At the r2SCAN meta-GGA level, monoclinic KAu(SO4)2 (space group C2/c) shows a n(K 3p) per atom summed over filled states of 6.0, an occupied K 3p band center relative to the valence band maximum of -10.74 eV, a n(Au 5d) per atom summed over filled states of 8.9, an occupied Au 5d band center relative to the valence band maximum of -3.54 eV, a n(S 3p) per atom summed over filled states of 1.3 and an occupied S 3p band center relative to the valence band maximum of -6.24 eV.

According to r2SCAN+rVV10, Y2InTe4 (space group C2/m) has an E_f of -1.23 eV atom⁻¹.

At the r2SCAN+rVV10 level, monoclinic germanium phosphide shows a ΔE_hull of 0.0 meV per atom, a cohesive energy of 3.82 eV atom⁻¹ and a D_calc of 4.02 g cm⁻³. When GeP (tetragonal high-pressure phase (distorted NaCl), quenched, I4mm) is measured, the density is 4.9 g/cm³ (X-ray density).

According to r2SCAN meta-GGA, rhombohedral Cs3Rb3MgF8 (space group R-3m) has a conduction-band effective mass of 0.68 m_0.